Calculated properties

When CoPt<sub>2</sub>Cu<sub>2</sub> [P-3m1, trigonal] (uniaxial strain ∥ [0001]: +2.4%) is calculated with DFT (r2SCAN), the volume is 13.4 Å³ per atom. We ran PET-OMat-S (machine-learned potential) on Hf3GaC [Pm-3m] and found that its polycrystalline longitudinal sound velocity is 4.487 km/s, its polycrystalline shear wave velocity is 2.412 km/s and its Debye temperature from elastic constants is 308.1 K. We ran MACE-MPA-0 (machine-learned potential) on GaAl3N3Sb [Cm] (remark: doubtful: it relaxed to a cell whose proportions differ from the given one's by over 8%) and found that its shear modulus (VRH average) is 20.17 GPa, its polycrystalline Young's modulus (Hill) is 52.48 GPa, its Poisson's ratio (Hill) is 0.301, its polycrystalline longitudinal sound velocity is 4.248 km/s, its polycrystalline shear wave velocity is 2.266 km/s and its Debye temperature from elastic constants is 295.4 K. We ran DFT (r2SCAN) on HfZrIr<sub>6</sub>B [F-43m, cubic] (+3% (001) biaxial strain, out-of-plane dimension fixed) and found that its theoretical energy band gap is 0.00 eV. When Sc4CoPt2Pd [R-3m] is calculated with DFT (r2SCAN), the mass density is 8.901 g cm⁻³, the average nearest-neighbor distance ⟨d<sub>NN</sub>⟩ is 2.755 Å, the lattice parameter along the a axis is 4.595 Å, the c-axis lattice parameter is 22.51 Å and the average nearest-neighbor distance at the 8-coordinate Co site is 2.783 Å. We ran PBE+U on AgFeTi<sub>3</sub>O<sub>8</sub> [Cm, monoclinic] and found that its lattice parameter along the a axis is 12.44 Å, its unit cell dimension b is 3.820 Å, its c-axis lattice parameter is 6.637 Å and its angle between the a and c axes of the conventional cell is 107.3 deg. We ran DFT (PBEsol) on TiRhAgAl [I-4m2, tetragonal] and found that its enthalpy of formation is -0.37 eV atom⁻¹. We ran DFT (r2SCAN) on Pt2Cu2Ga [R-3m] and found that its volume is 13.9 Å³ per atom. We ran DFT (r2SCAN) on Mn<sub>6</sub>ZnGeN<sub>2</sub> [P4/mmm, tetragonal] (remark: doubtful) and found that its volume is 12.5 Å³ per atom. When BiIn<sub>2</sub>FeO<sub>6</sub> [R3, rhombohedral] is calculated with DFT (LDA) (remark: not the ground state), the magnetic moment is 0.50 μ_B/atom. We ran hybrid DFT (HSE06) on Y2Pt2In [P4/mbm] (+1.5% biaxial strain in the (001) plane) and found that its volume is 22.3 Å³ per atom. We ran DFT (r2SCAN) on CdMn<sub>2</sub>SSe<sub>2</sub> [Imm2, orthorhombic] (remark: not the ground state) and found that its mass density is 4.461 g cm⁻³, its average nearest-neighbor distance ⟨d<sub>NN</sub>⟩ is 2.490 Å, its lattice parameter along the a axis is 4.173 Å, its unit cell dimension b is 12.47 Å, its c-axis lattice parameter is 5.898 Å and its average nearest-neighbor distance at the 4-coordinate Mn site is 2.523 Å. When Ag4SeF2 [I4/mmm] is calculated with MS-B86bl (remark: doubtful: it includes the strain energy of another functional's geometry), the enthalpy of formation is -0.40 eV atom⁻¹. We ran PET-OMat-S (machine-learned potential) on SrPd<sub>2</sub>Si<sub>2</sub> [P4/nmm, tetragonal] (+2.25% shear, axes [001] and [110]) and found that its energy difference ΔE with respect to the unstrained lattice is 1.332 meV per atom and its shearing stress is 1.010 GPa. When Ga<sub>3</sub>N<sub>2</sub>As [R3, rhombohedral] (under 1.5 GPa pressure) is calculated with DFT (r2SCAN), the lattice parameter along the a axis is 5.976 Å, the c-axis lattice parameter is 16.96 Å, the mass density is 5.926 g cm⁻³, the average nearest-neighbor distance ⟨d<sub>NN</sub>⟩ is 2.042 Å, the min. Ga–1NN distance is 1.932 Å and the maximum first-shell Ga–neighbour separation r<sub>max</sub> is 2.355 Å. We ran PET-MAD-S 1.6 (machine-learned potential) on TiRh2Al5 [Cm] (+1.6% uniaxial strain along [001]) and found that its energy difference ΔE with respect to the unstrained lattice is 0.484 meV per atom and its uniaxial stress (tension positive) is 1.130 GPa.